Computed values

amorphous Zr0.36Hf0.26La0.26Mg0.12O1.75; r2SCAN+rVV10 (remark: a learned potential made the glass); minimum thermal conductivity κ_min at 300 K from the Cahill model 0.91 W/m-K; κ_min (Cahill-Pohl, high-T limit) 1.0 W/m-K; longitudinal acoustic (LA) sound velocity vLA 5.07 km s⁻¹; transverse speed of sound 2.63 km s⁻¹